When a neutral missing mercury atom (V_Hg) (next to 2 Se and 2 Te) in Hg3SSeTe [Imm2] (30-atom simulation cell) is calculated with HISS, the calculated largest spacing between adjacent energy levels near the Fermi level is 0.854 eV and the calculated gap between the highest occupied and lowest unoccupied levels is 0.854 eV.
When Co3Ni2Si10 [I4/mmm] is calculated with PBEsol, the stiffness matrix element C33 is 257.9 GPa, the stiffness matrix element C44 is 105.8 GPa and the Voigt-Reuss-Hill Poisson ratio ν_VRH is 0.312.
When MnAlTe4 [P2/m] is calculated with r²SCAN+rVV10, the average spacing between adjacent layers is 6.031 Å.
When BaCuO2 [P4/mmm] is calculated with HSE06, the cell volume per atom is 15.1 Å3/atom.
We ran mTASK on a (10-10) slab of SrMgAg2Ga2 [P-3m1] (11.6 Å thick layer) and found that its workfunction is 3.73 eV.
When a (100) slab of Mg4RhCu [I422] (12.6 Å thick layer) is calculated with PBEsol, the surface energy per unit area is 1.38 J m-2.
We ran r²SCAN on neutral interstitial platinum (Pt_i) in MgLaPt4Al2 [R-3m] (32-atom cell, μi = μi(pure element)) and found that its defect formation enthalpy ΔHf is 0.45 eV.
When a sheet of HfTiS4 [C2/m] (thickness of 4 layers) is calculated with SCAN+rVV10, the VBM depth below vacuum is 6.38 eV.
When the (110) surface of Co4Pt [I4/m] (8.0 Å film) is calculated with HSE06, the net spin moment is 1.74 μ_B/atom.
We ran optPBE-vdW on Co3NiB4 [Cm] and found that its calculated electronic band gap is 0.00 eV.
We ran PBEsol on Fr2ScAgCl6 [Fm-3m] and found that its cell volume per atom is 27.9 Å3/atom.
When Sr3CaAu8Al4 [Imm2] is calculated with r²SCAN, the formation enthalpy is -0.70 eV/atom.
We ran optB88-vdW on a (10-10) film of Zr3CoNi2Al3 (about 12 Å thick (on the ordered crystal's own axes), with Fe for the outermost Ni) and found that its calculated electronic band gap is 0.00 eV.
When a neutral aluminum-on-phosphorus antisite defect (Al_P) in GaAlPAs [Pmm2] (32-atom cell, μi = μi(pure element)) is calculated with PBEsol, the defect formation enthalpy ΔHf is 3.43 eV.
When a (0001) slab of Ni3Au2In2 [R-3m] (20.0 Å thick layer) is calculated with r²SCAN+rVV10, the surface energy per unit area is 1.50 J m-2.
We ran WC on SiGeO4 [I-4] and found that its calculated electronic band gap is 5.25 eV.
We ran rev-vdW-DF2 on a neutral Ag vacancy in Sr2Ag2ZrS5 [C2/m] (30-atom cell, from the pure elements) and found that its defect formation enthalpy ΔHf is 0.73 eV.
When the (100) surface of Ag5Al6 [C2/m] (9.3 Å film) is calculated with HSE06, the density of electronic states g(E) within roughly 0.2 eV on either side of the Fermi level is 0.239 states/eV per atom.
When a copper substitutional on tungsten (Cu_W) in D019 WIr3 (1 of 6 replaced) is calculated with PBEsol, the substitutional energy is 1.61 eV.
We ran HSE06 on a (11-20) slab of B4 MgS (18.1 Å thick layer) and found that its VBM depth below vacuum is 7.19 eV.
We ran r²SCAN on a magnesium substitutional on zinc (Mg_Zn) (site 3 of 3) in SrCa2Zn9 [C2/m] (1 of 27 replaced) and found that its lattice parameter a is 9.638 Å, its lattice parameter b is 5.527 Å, its unit cell dimension c is 9.192 Å, its mean dopant–neighbour distance over the 7 closest atoms is 2.793 Å and its atomic volume change ΔΩ/Ω0 is 1.409 %.
We ran PBEsol on BaPtIn2 [Cmcm] and found that its formation enthalpy is -0.67 eV/atom.
We ran r²SCAN+D3(BJ) on BaSrCaRuO6 [F-43m] (remark: not the ground state) and found that its formation enthalpy is -2.44 eV/atom.
We ran rVV10 on a sheet of MgTe [R-3m] (1L) and found that its electron affinity (EA) is 3.28 eV.